First-principles data

Crystal, Space group, System, Functional, Remark, min. optical phonon freq. at Γ (imag. as negative) [cm⁻¹]
CaF2-type NiSi₂, -, P = 4.5 GPa, GGA-PBE, -, 314.5
rhombohedral Ga₅PSb₄, R3m, -, PET-OMat-S (machine-learned potential), -, 33.57
beta-GaS, P6₃/mmc, "(0001) biaxial strain, ε = +1.5%", PET-MAD-S 1.6+D3(BJ) (machine-learned potential), -, 24.77
orthorhombic Hf₂O₈TiW, Cmm2, -, PET-OMat-S (machine-learned potential), -, -342.9
trigonal HgNPSi, P3m1, -1.5% [11-20] uniaxial strain, PET-OMat-S (machine-learned potential), -, 66.48
hexagonal BN, P-6m2, [1-100]–[0001] shear strain: +1.5%, rev-vdW-DF2, "doubtful: differences from other cells or methods may come from unequal k-meshes, smearings or other settings", 49.70
cubic InPtTl, F-43m, lattice parameters set to PtInAl values, PET-OMAD-S (machine-learned potential), -, 148.5
WMoS4, P-6m2, at 1 GPa, GFN1-xTB (tight binding), -, 26.11
rhombohedral CSiTaZr, R3m, -, PET-OMat-S (machine-learned potential), -, 132.8
O₂Ti-II, -, +0.5% [001] uniaxial strain, vdW-DF-C09, -, 151.9
tetragonal AuZn₂, I4/mmm, +1.5% [110] uniaxial strain, PET-MAD-S 1.6 (machine-learned potential), -, 97.13
hexagonal BaSc₂Zr, P-6m2, -, PET-OMat-S (machine-learned potential), -, 23.03
InP, -, -2% [110] uniaxial strain, GFN1-xTB (tight binding), -, 334.6
tetragonal AlAs₃In₂, I-4m2, -2% [110] uniaxial strain, MACE-MPA-0 (machine-learned potential), -, 55.13
orthorhombic Co₃FeMn₂Ni₆, Pmm2, -, MEAM (force field), -, 98.55
trigonal La₃O₆Sc, P3m1, -, SevenNet-0 (machine-learned potential), -, -36.00
orthorhombic O₁₀SbTa₃, Pmm2, -, PET-MAD-S 1.6 (machine-learned potential), -, -43.54
Mn2InSb, P-6m2, -, SevenNet-l3i5 (machine-learned potential), -, 47.63
α-Zr, P6₃/mmc, "+2% uniaxial deformation along [11-20], cell otherwise fixed", GGA-PBE, -, 77.42
tetragonal MoSiY, P4/nmm, -, GGA-PBEsol, -, 133.1
trigonal Cd₂SSe, P3m1, "(0001) biaxial strain, ε = -1.2%", GGA-PBE, -, 37.10
trigonal Hg₂SeTe, P3m1, lattice parameters set to Cd₂SeTe values, PET-OMat-S (machine-learned potential), -, 18.92
rhombohedral GaLuO₃, R3c, -, MACE-MPA-0 (machine-learned potential), -, 122.0
cubic AlCMn₃, Pm-3m, -, SevenNet-l3i5 (machine-learned potential), -, 137.9